Crystal	System	Method	Remark	Psp (half the switching charge along c) [μC cm⁻²]
polar orthorhombic (Pca21) Hf0.5Zr0.5O2	(011) film at +2% biaxial strain, one quasi-random Hf16Zr16O64 cell, uniform polarization reversal through the tetragonal structure	PBEsol	not checked against measurements; the tetragonal structure is distorted	48.9
wurtzite-type BeO with zinc substituted on 16.7% of the cation sites	stress-free, one quasi-random Be40Zn8O48 cell, uniform polarization reversal through the layered hexagonal structure	PBEsol	-	115.4
wurtzite AlN with Y on 25% of the cation sites, with the dopants filling adjacent basal planes in turn	stress-free, Al36Y12N48 cell, uniform polarization reversal through the layered hexagonal structure	r2SCAN	-	120.4
wurtzite Al0.75Sc0.25N with oxygen substituted on 6.25% of anion sites and a compensating cation-vacancy concentration of 2.08% of cation sites	(0001) film at +3% biaxial strain, one quasi-random Al35Sc12N45O3 cell, uniform polarization reversal through the layered hexagonal structure	LDA	-	91.1